Calculated properties

With r2SCAN meta-GGA, we obtain for Sr<sub>2</sub>Cu<sub>2</sub>ThS<sub>5</sub> (C2/m) a net spin moment of 0.00 μ_B/atom.
With r2SCAN meta-GGA, we obtain for Ti<sub>3</sub>MoAl<sub>2</sub> (P-3m1) a net spin moment of 0.00 μ_B/atom.
Calculations on TaPt2 (Cmcm) with r2SCAN meta-GGA yield a net spin moment of 0.00 μ_B/atom.
With r2SCAN meta-GGA, we obtain for NiTi<sub>2</sub>Te<sub>4</sub> (C2/m) a net spin moment of 0.00 μ_B/atom.
With r2SCAN meta-GGA, we obtain for Ta<sub>2</sub>Co<sub>3</sub>Be (P6<sub>3</sub>/mmc) a net spin moment of 0.00 μ_B/atom.
With r2SCAN+rVV10, we obtain for Sc<sub>2</sub>TeSe<sub>2</sub> (Fddd) a net spin moment of 0.00 μ_B/atom.
Calculations on CuZn23Mo7TcN32 (Cm) with r2SCANh yield a net spin moment of 0.00 μ_B/atom.
With r2SCAN meta-GGA, we obtain for RbY<sub>2</sub>AsS<sub>2</sub> (P-3m1) a net spin moment of 0.00 μ_B/atom.
With r2SCAN meta-GGA, we obtain for IrMo2O6 (P42/mnm) a net spin moment of 0.11 μ_B/atom.
With r2SCAN meta-GGA, we obtain for Ti<sub>7</sub>RuRh<sub>5</sub>Hg<sub>2</sub> (I4mm) (remark: the magnetic order is undecided) a net spin moment of 0.05 μ_B/atom.
With r2SCAN+rVV10, we obtain for CsPaAs<sub>2</sub> (R-3m) a net spin moment of 0.00 μ_B/atom.
Calculations on MgZrN<sub>2</sub> (I4<sub>1</sub>/amd) with r2SCAN meta-GGA yield a net spin moment of 0.00 μ_B/atom.